formula  case  theory  remark  result
Q³ α-cristobalite SiO2(101) surface (4.9 SiOH nm⁻²)  band of the torsion of OH bonded to Hf (one mode per cell) at the reacting site before the step Hf-O-H* + GaMe3 → Hf-O-GaMe2* + CH4 (earlier: HfCl4 binds at O-H and loses Cl as HCl, then H2O replaces the grafted group's Cl with OH, releasing HCl (three times)), computational cell 1.6 nm² in area  DFT-PBEsol  such values missed their lab check in r2SCAN+rVV10; less sure, as it couples to atoms that were held  harmonic vibrational frequency 419 cm^-1
Si (001) (2×1 phase, H-capped elsewhere)  band of the Ge-C stretch of CH3 bonded to Ge (one mode per cell) at the reacting site after the step SiH3CH3(g) → SiH3* + CH3* (at the two atoms of one dimer (bare Ge and bare Ge)), computational cell 2.4 nm² in area  rev-vdW-DF2  the product may have lower forms  harmonic vibrational frequency 546 cm^-1
hydroxylated monoclinic HfO2(-111), with 2.3 terminal OH and 2.3 bridging OH per nm²  band of the O-H stretch of hydrogen-bonded OH bonded to two Hf (the lower in wavenumber of 2 such; one mode per cell) at the reacting site after the step O-H* + SiCl4 → O-SiCl3* + HCl, 1.3 nm² cell  r2SCAN+rVV10  such values missed their lab check in r2SCAN+rVV10; the product may have lower forms  harmonic vibrational frequency 3240 cm^-1; harmonic frequency with H replaced by D 2362 cm^-1
β-Si3N4(10-10) (NH2: 4.5 nm⁻², NH: 4.5 nm⁻²)  band of the N-H stretch of hydrogen-bonded NH2 bonded to Hf and Si (one mode per cell) at the reacting site after the step N-H* + HfCl4 → N-HfCl3* + HCl, computational cell 1.3 nm² in area  rev-vdW-DF2  such values missed their lab check in r2SCAN+rVV10; the product may have lower forms  harmonic vibrational frequency 2914 cm^-1
bare Ru(0001) surface  band of the antisymmetric Pt-C stretch of CH3 bonded to Pt (2 modes per cell) at the reacting site after the step Pt(MeCp)Me3 → C9H15Pt* + H* (Pt(MeCp)Me3 dissociates at a C-H bond of the ring's methyl), computational cell 1.0 nm² in area  r2SCAN+rVV10  such values missed their lab check in r2SCAN+rVV10; the product may have lower forms  intensity-weighted mean harmonic frequency 564 cm^-1; harmonic frequency with H replaced by D 518 cm^-1
a-InGaZnO4 with 6.9 surface OH sites per nm²  band of the antisymmetric Al-C stretch of CH3 bonded to Al (mixed with the skeletal bend at Al bonded to two C and two O; one mode per cell) at the reacting site before the step O-H* + O-AlMe2* → (O)2AlMe* + CH4 (earlier: AlMe3 monomer binds at O-H and loses Me as CH4), computational cell 1.2 nm² in area  rev-vdW-DF2  such values missed their lab check in r2SCAN+rVV10; one small patch, and a learned potential made the glass  harmonic vibrational frequency 663 cm^-1